First-principles data

revPBE run on palladium platinum telluride (PdPtTe2) (space group R3m), (11-20)-oriented surface, t_film = 8.0 Å finished: electronic DOS in a window of about ±0.2 eV centered on the Fermi energy = 0.680 states/eV per atom
HSE06@PBE run on vacancy-ordered double perovskite Cs2SnI6(111), t_film = 13.9 Å finished: computed direct band gap = 1.205 eV
RPBE run on titanium selenide (TiSe2), 2D form finished: electronic DOS in a window of about ±0.4 eV centered on the Fermi energy = 0.265 states/eV per atom
DFT (LDA) run on cubic perovskite BaMoO3 finished: electronic DOS in a window of about ±0.4 eV centered on the Fermi energy = 0.389 states/eV per atom
PET-OMat-S (machine-learned potential) run on LiIr3 intermetallic (space group Imm2), (100)-oriented surface, t_film = 5.3 Å finished: specific surface energy = 2.58 J/m²
DFT-PBEsol run on iridium platinum silicide (IrPtSi2), (100)-cut slab, around 7 Å in thickness, indices relative to the ordered structure's axes finished: electronic DOS in a window of about ±0.2 eV centered on the Fermi energy = 0.470 states/eV per atom
DFT (LDA) run on cubic Mn3Ga(110) (space group Fm-3m), t_film = 4.0 Å (remark: not the ground state; doubtful) finished: near-E_F spin polarization = 6.42 %, largest on-site spin moment = 1.823 μ_B
DFT-PBEsol run on cobalt nickel silicide (CoNiSi4) (space group R-3m), (10-10)-oriented surface, t_film = 4.4 Å finished: electronic DOS in a window of about ±0.2 eV centered on the Fermi energy = 0.441 states/eV per atom
DFT-r2SCAN run on Si5CGe4 (space group I-4m2) finished: electronic DOS in a window of about ±0.4 eV centered on the Fermi energy = 0.069 states/eV per atom
DFT (LDA) run on PdNi intermetallic (space group R-3m), (11-20)-oriented surface, t_film = 6.6 Å finished: net magnetic moment μ = 0.53 μB per atom
rVV10 run on titanium silicide (TiSi) (space group Cmmm), (100)-oriented surface, t_film = 3.6 Å finished: workfunction = 3.91 eV
DFT-PBE run on AlWRu intermetallic (space group P3m1), (11-20)-oriented surface, t_film = 7.1 Å finished: mean NN distance = 2.564 Å, distance between the top and bottom atomic planes of the slab = 5.666 Å, minimum distance between any two atoms = 2.496 Å
DFT-PBE run on SnZnS2, sheet (remark: doubtful) finished: ionization potential = 6.06 eV
DFT-PBEsol run on γ-LiAlO2(001), t_film = 4.7 Å finished: mean NN distance = 1.736 Å, distance between the top and bottom atomic planes of the slab = 3.364 Å, minimum distance between any two atoms = 1.672 Å
r²SCAN+rVV10 run on vanadium niobium oxide (VNbO4) (space group Imm2), (100)-oriented surface, t_film = 6.0 Å finished: net magnetic moment μ = 0.33 μB per atom
MACE-MPA-0 (machine-learned potential) run on strontium gallium hydride (SrGa2H2) (space group P-3m1), substitutional Ba impurity at the Sr site, 1 of 8 replaced finished: substitution energy = 0.02 eV
DFT-r2SCAN run on AgAl5 intermetallic (space group P2/m), (001)-oriented surface, t_film = 20.8 Å finished: specific surface energy = 0.90 J/m²
PET-MAD-S 1.6 (machine-learned potential) run on ruthenium nitride (Ru2N) (space group R-3m), (11-20)-oriented surface, t_film = 4.1 Å finished: specific surface energy = 1.87 J/m²
DFT-PBEsol run on SiO2 (space group P1), substitutional Ga impurity at the Si site (site 1 of 4), 1 of 8 replaced finished: lattice parameter a = 4.936 Å, lattice parameter b = 7.163 Å, lattice constant c = 7.136 Å, average bond length at the dopant site (4 nearest neighbors) = 1.826 Å, volume change per atom = 1.984 %
DFT-PBE run on Nb3B4 (space group Immm), Cr substituting for Nb (12-fold site), under -2% of biaxial strain in the (001) plane, 6.67% Cr finished: lattice parameter a = 3.085 Å, lattice parameter b = 3.241 Å, lattice constant c = 14.18 Å, average bond length at the dopant site (12 nearest neighbors) = 2.402 Å, volume change per atom = -0.578 %
DFT-PBE run on LaNiBN(100) (space group P4/nmm), t_film = 7.4 Å finished: electronic DOS in a window of about ±0.2 eV centered on the Fermi energy = 0.450 states/eV per atom
PET-MAD-S 1.6 (machine-learned potential) run on TaNb3As3P (space group P1) finished: formation energy per atom = -0.82 eV atom⁻¹
PW91 run on rock salt InN, neutral H in an interstitial position, In-rich case, periodic cell with 32 atoms (remark: doubtful: it includes the strain energy of another functional's geometry) finished: defect formation enthalpy ΔH_f = 1.34 eV
DFT-PBEsol run on Hf2Ti5N7 (space group P-1), Sn substituting for Ti (site 3 of 3), 1 in 10 finished: lattice parameter a = 3.085 Å, lattice parameter b = 6.864 Å, lattice constant c = 7.494 Å, average bond length at the dopant site (6 nearest neighbors) = 2.190 Å, volume change per atom = 2.538 %
DFT-PBEsol run on TaW2 (space group Fmmm) finished: electronic DOS in a window of about ±0.2 eV centered on the Fermi energy = 0.461 states/eV per atom, average Fermi velocity = 7.582 10⁵ m/s
DFT-PBE run on tungsten molybdenum silicide (WMo2Si6) (space group C222), substitutional Al impurity at the Si site (next to 2 Mo, 5 Si and 3 W), 16.7% Al-doped finished: lattice parameter a = 4.684 Å, lattice parameter b = 8.094 Å, lattice constant c = 6.567 Å, average bond length at the dopant site (10 nearest neighbors) = 2.659 Å, volume change per atom = 1.948 %
PBEsol+D3 run on indium telluride (InTe) (space group P6_3/mmc), 2D form, 3-layer finished: ionization potential = 4.71 eV
RPBE run on HfMoAs4 (space group Cm), (010) surface, 5.0 Å film finished: computed VBM–CBM gap = 0.00 eV
DFT-PBEsol run on rock-salt ScN (space group Fm-3m), (001) surface, 8.9 Å film finished: electronic DOS in a window of about ±0.2 eV centered on the Fermi energy = 0.016 states/eV per atom
HSE06@PBE run on Ga2AlAs3 (space group P3m1), (11-20) surface, 4.0 Å film finished: E_vac − E_CBM = 3.37 eV
PBEsol+D3(BJ) run on In2TeSe (space group R3m), sheet, 3 layers (remark: doubtful) finished: ionization potential = 4.77 eV
DFT-PBEsol run on rhombohedral Al4C3, ε_biaxial = -1.5%, strain plane (0001) finished: lattice parameter a = 3.289 Å, lattice constant c = 25.10 Å [measured: unstrained Al4C3 (9R, R-3m): a = 3.33, c = 24.89 Å (X-ray diffraction)]